DFT (r2SCAN) run on Ga3AgCa [Cmcm] finished: ⟨q_Bader⟩(Ca) = 1.42 e, ⟨q_Bader⟩(Ag) = -0.79 e, ⟨q_Bader⟩(Ga) = -0.21 e
r2SCAN+rVV10 run on Bi4Zn3AgBa2 [P-4m2] finished: ⟨q_Bader⟩(Ba) = 1.31 e, ⟨q_Bader⟩(Ag) = -0.27 e, ⟨q_Bader⟩(Zn) = 0.05 e, ⟨q_Bader⟩(Bi) = -0.63 e
r2SCAN+rVV10 run on AlTl3Cl6 [Cmc21] finished: ⟨q_Bader⟩(Tl) = 0.74 e, ⟨q_Bader⟩(Al) = 2.46 e, ⟨q_Bader⟩(Cl) = -0.78 e
DFT (r2SCAN) run on CaP3O9 [C2221] finished: ⟨q_Bader⟩(Ca) = 1.72 e, ⟨q_Bader⟩(P) = 3.89 e, ⟨q_Bader⟩(O) = -1.49 e
DFT (r2SCAN) run on Mg2RhZn [Cmcm] finished: ⟨q_Bader⟩(Mg) = 1.52 e, ⟨q_Bader⟩(Rh) = -2.67 e, ⟨q_Bader⟩(Zn) = -0.38 e
r2SCAN+rVV10 run on TaYBa2S6 [R-3m] finished: ⟨q_Bader⟩(Ba) = 1.57 e, ⟨q_Bader⟩(Y) = 1.97 e, ⟨q_Bader⟩(Ta) = 2.26 e, ⟨q_Bader⟩(S) = -1.23 e
r2SCAN+rVV10 run on C20H14O10Zn [P-1] finished: ⟨q_Bader⟩(Zn) = 1.46 e, ⟨q_Bader⟩(H) = 0.26 e, ⟨q_Bader⟩(C) = 0.37 e, ⟨q_Bader⟩(O) = -1.24 e
DFT (r2SCAN) run on Al9Cu2Ca3 [Immm] finished: ⟨q_Bader⟩(Ca) = 1.31 e, ⟨q_Bader⟩(Cu) = -1.36 e, ⟨q_Bader⟩(Al) = -0.13 e
DFT (r2SCAN) run on YBC [C2/m] finished: ⟨q_Bader⟩(Y) = 1.89 e, ⟨q_Bader⟩(B) = 0.54 e, ⟨q_Bader⟩(C) = -2.44 e
DFT (r2SCAN) run on Ce3NaS6 [Cmc21] finished: ⟨q_Bader⟩(Na) = 0.86 e, ⟨q_Bader⟩(Ce) = 1.97 e, ⟨q_Bader⟩(S) = -1.13 e
DFT (r2SCAN) run on GaAg2Sr [Pnma] finished: ⟨q_Bader⟩(Sr) = 1.37 e, ⟨q_Bader⟩(Ag) = -0.58 e, ⟨q_Bader⟩(Ga) = -0.20 e
DFT (r2SCAN) run on IrV2Nb [P42/mmc] finished: ⟨q_Bader⟩(Nb) = 0.80 e, ⟨q_Bader⟩(V) = 0.78 e, ⟨q_Bader⟩(Ir) = -2.35 e